{"compound": "Ti4ON3", "space_group": "Pm-3m, no. 221", "system": "dilute limit of Cu doping", "method": "DFT (r2SCAN)", "remark": "it replaces Ti; with a chemical potential of -1.0 eV for the replaced atom", "heat of solution from its element [eV]": 2.65}